crystal & symmetry & system & method & remark & result & experimental value \\
\hline
PbCrO(BO₃) & Pnma, no. 62 & at T = 600 K & r²SCAN+U & - & 50% quantile of the κ_L-weighted phonon frequency distribution for a 100 nm grain size 54 cm-1; 90% quantile of the κ_L-weighted phonon frequency distribution for a 100 nm grain size 326 cm-1 & - \\
RbLiMoO₄ & Cc, no. 9 & - & DFT (r2SCAN) & - & avg. on-site spring constant k of Rb 31 N/m; avg. on-site spring constant k of Li 82 N/m; avg. on-site spring constant k of Mo 1005 N/m; avg. on-site spring constant k of O 257 N/m & - \\
NiTiO3 & R3c & - & r²SCAN+U & - & square root of the c-axis mean-square displacement (MSD) of Ni at 298 K 0.066 Å; rms displacement of Ni perpendicular to c at 298 K 0.065 Å; square root of the c-axis mean-square displacement (MSD) of Ti at 298 K 0.058 Å; rms displacement of Ti perpendicular to c at 298 K 0.061 Å; square root of the c-axis mean-square displacement (MSD) of O at 298 K 0.072 Å; rms displacement of O perpendicular to c at 298 K 0.070 Å & - \\
KNO₂ & Cm, no. 8 & n-type carriers & HSE06 + spin-orbit coupling & The electrons are so heavy that they may hop rather than move in bands, which the calculation assumes & S (600 K, doping 1e+18 cm⁻³) -840 uV/K; S (600 K, doping 1e+19 cm⁻³) -642 uV/K; S (600 K, doping 1e+20 cm⁻³) -444 uV/K; S (600 K, doping 1e+21 cm⁻³) -245 uV/K & - \\
YPSe2S2 & P-1 & - & r²SCAN+rVV10 and r²SCAN & - & average LO phonon energy 31 meV & - \\
2H-AgAlO₂ & - & - & DFT (r2SCAN) & - & average LO phonon energy 67 meV & - \\
SrAu₃In₃ & Pmmn, no. 59 & - & DFT (r2SCAN) & - & strontium phonon band centre 89 cm-1; gold phonon band centre 73 cm-1; indium phonon band centre 105 cm-1 & - \\
BaCuTeF & P4/nmm & - & r²SCAN + spin-orbit coupling & The undoped crystal's own electrons and holes change the coefficient by 10 μV/K or more up to 10¹⁸ per cm³ at 900 K, and the second set's often at heavier doping and lower temperature too. Those values hang on the gap, and on giving electrons and holes the same relaxation time. r2SCAN usually makes a gap too narrow. HSE06 gives these bands a gap of 1.72 eV & intrinsic S_aa(600 K) -336 uV/K; intrinsic S_aa(900 K) -265 uV/K; intrinsic Seebeck coefficient along the c axis at 600 K -1005 uV/K; intrinsic Seebeck coefficient along the c axis at 900 K -693 uV/K & - \\
InCrF₄ & C2/c, no. 15 & at T = 300 K & r²SCAN+U & - & κ_L along a 0.83 W/m-K; b-axis lattice thermal conductivity 1.8 W/m-K; lattice thermal conductivity κ_l in the c direction 2.2 W/m-K & - \\
güggenite (Cu₂MgO₃) & - & - & DFT (r2SCAN) & - & maximum phonon wavenumber 615 cm-1; zone-center wavenumber ν_LO of the highest longitudinal mode 615 cm-1; average phonon frequency 333 cm-1; Debye temperature from the mean phonon frequency 639 K; width of the largest phonon bandgap 0 cm-1; zero-point energy correction 61.9 meV/atom & - \\
Li₃Sc(BO₃)₂ & P2₁/c, no. 14 & at T = 600 K & DFT (r2SCAN) & - & grain-interior phonon thermal conductivity parallel to a at 100 nm grain size 3.0 W/m-K; κ_L along b in a single 100 nm grain 2.3 W/m-K; κ_L along c in a single 100 nm grain 2.6 W/m-K & - \\
AgCd₂AlO₄ & I4̄2m, no. 121 & valence-band holes & HSE06 + spin-orbit coupling & - & S (300 K, doping 1e+18 cm⁻³) 725 uV/K; S (300 K, doping 1e+19 cm⁻³) 527 uV/K; S (300 K, doping 1e+20 cm⁻³) 330 uV/K; S (300 K, doping 1e+21 cm⁻³) 145 uV/K & - \\
ordered W₀.₂₅Mo₀.₇₅Te₀.₅Se₁.₅ & P3m1, no. 156 & at T = 300 K & r²SCAN+rVV10 & - & frequency at which the normalised accumulated lattice thermal conductivity reaches 50% 64 cm-1; frequency at which the normalised accumulated lattice thermal conductivity reaches 90% 115 cm-1 & - \\
CuInTeS & Cc, no. 9 & - & r²SCAN+rVV10 and r²SCAN & - & directionally averaged high-frequency permittivity 10.55 & - \\
PdPtAuIn & Pmmm, no. 47 & - & DFT (r2SCAN) & - & phonon energy ħω below which 50% of the resistivity ρ(77 K) arises 9.8 meV & - \\
La₃YS₆ & R3̄, no. 148 & at T = 300 K & r²SCAN+rVV10 & - & grain-interior phonon thermal conductivity parallel to a at 100 nm grain size 2.2 W/m-K; κ_L along b in a single 100 nm grain 2.2 W/m-K; κ_L along c in a single 100 nm grain 1.9 W/m-K & - \\
Y₂FeRuO₇ & Imma, no. 74 & - & r²SCAN+U & - & Y RMS displacement per axis at 298 K 0.079 Å; Fe RMS displacement per axis at 298 K 0.064 Å; Ru RMS displacement per axis at 298 K 0.054 Å; O RMS displacement per axis at 298 K 0.075 Å & - \\
Ba₃Al₂S₆ & C2/c, no. 15 & - & r²SCAN and r²SCAN+rVV10 & - & total (electronic + ionic) dielectric constant 11 & - \\
ordered Sr₀.₈Ca₀.₂F₂ & I4/m, no. 87 & - & DFT (r2SCAN) & - & strontium phonon band centre 152 cm-1; calcium phonon band centre 208 cm-1; fluorine phonon band centre 254 cm-1 & - \\
Sr2HfVO6 & C2/m & - & r²SCAN+U & without LO-TO splitting & highest phonon wavenumber at q = 0 (without LO–TO splitting) 831 cm-1 & - \\
PbS & Cmcm, no. 63 & - & r²SCAN+rVV10 & - & slope of ω(P) for the highest-energy phonon 3.9 cm-1/GPa; γ_i of the highest-frequency mode 0.68; γ_min for phonon modes with ω ≥ 50 cm-1 -0.8; bulk modulus (K) 38 GPa & PbS (Fm-3m): bulk modulus = 62 GPa (298 K, adiabatic) \\
NiPdGe & P4/nmm & - & DFT (r2SCAN) & - & T_c (μ* = 0.10) 0.00 K; T_c (μ* = 0.16) 0.00 K & - \\
In4SeS5 & Pmmn & - & r²SCAN+rVV10 & - & ΔE_f -0.7 eV/atom & - \\
Sc3SbTe2 & Immm & - & r²SCAN+rVV10 & - & minimum Sc–Sb interatomic distance 2.86 Å; minimum Sc–Te interatomic distance 2.93 Å & - \\
In₂TiO₅ & Pnma, no. 62 & n-type carriers & r²SCAN + spin-orbit coupling & - & S (600 K, doping 1e+18 cm⁻³) -438 uV/K; S (600 K, doping 1e+19 cm⁻³) -245 uV/K; S (600 K, doping 1e+20 cm⁻³) -90 uV/K & - \\
ErRhSn & P-62m & - & DFT (r2SCAN) & - & percentage change in lattice constant a for a volume change of 1% 0.26; percent change in lattice parameter c per 1% change in volume 0.48 & - \\
MgZrO₃ & R3c, no. 161 & - & DFT (r2SCAN) & - & avg. on-site spring constant k of Mg 162 N/m; avg. on-site spring constant k of Zr 374 N/m; avg. on-site spring constant k of O 200 N/m & - \\
ordered Ga₀.₅Al₀.₅F₃ & R3̄, no. 148 & - & DFT (r2SCAN) & - & maximum phonon wavenumber 750 cm-1; zone-center wavenumber ν_LO of the highest longitudinal mode 750 cm-1; average phonon frequency 352 cm-1; Debye temperature from the mean phonon frequency 675 K; width of the largest phonon bandgap 25 cm-1; zero-point energy correction 65.4 meV/atom & - \\
Bi₃TaO₇ & C222₁, no. 20 & valence-band holes & HSE06 + spin-orbit coupling & - & S (600 K, doping 1e+18 cm⁻³) 758 uV/K; S (600 K, doping 1e+19 cm⁻³) 560 uV/K; S (600 K, doping 1e+20 cm⁻³) 362 uV/K; S (600 K, doping 1e+21 cm⁻³) 167 uV/K & - \\
BaZrGe2O7 & C2 & - & DFT (r2SCAN) & - & calculated energy gap of the non-polar reference 1.48 eV & - \\
InAl₂N₃ & Cmc2₁, no. 36 & - & DFT (r2SCAN) & - & C44 95.9 GPa; C55 94.1 GPa; C66 103 GPa & - \\
BaSi7P10 & P1 & - & DFT (r2SCAN) & - & highest longitudinal piezoelectric constant e 0.32 C m⁻²; max. longitudinal piezo coefficient d 3.4 pC/N; maximum shear piezoelectric coefficient d 6.1 pC/N; abs(d_h) 0.9 pC/N; longitudinal piezoelectric g constant maximised over direction 28.3 mV m/N; maximum thickness-mode electromechanical coupling coefficient k_t² 0.7 % & - \\